Within rev-vdW-DF2//r²SCAN+rVV10, the etch step *MoCl3 + *Cl → MoCl4(g) (the Mo is an adatom, and takes Cl from the terrace) on Mo(110) with its terrace covered by 0.9 Cl per nm² (1.12 nm^2 surface supercell) (remark: not checked against measurements; the open-shell product is less sure) is found to have a desorption energy of the gaseous product (from its lowest adsorbed form found) of 5.73 eV. The O atom (of those within 4 Å) whose 1s level changes most at an O vacancy (charge 0) in amorphous oxide with a metal composition of In:Ga:Zn = 4:2:3 was studied in r²SCAN with half a core hole (remark: such values missed their lab check; a learned potential made the glass; some sites may ionize in a larger cell; some sites include a lasting rearrangement of the glass), where its shift of the centroid of the O K-edge absorption (relative to the same atom without the defect, mean over 15 sites) equals -0.12 eV, its shift of the centroid of the O K-edge absorption (relative to the same atom without the defect, lowest of 15 sites) equals -0.40 eV, its shift of the centroid of the O K-edge absorption (relative to the same atom without the defect, highest of 15 sites) equals 0.37 eV and its scatter (1σ) of the shift of the centroid of the O K-edge absorption (over 15 sites) equals 0.22 eV.